Computed values

r2SCAN meta-GGA run on Cs2In3 (space group I4/mmm) finished: onset of interband transitions = 0.40 eV, solar absorptivity of the opaque material = 49 %, daylight transmission at 10 nm thickness = 24 %, energy width ΔE of the hyperbolic window = 0.00 eV, average imaginary part of the interband relative permittivity (800–2500 nm) = 13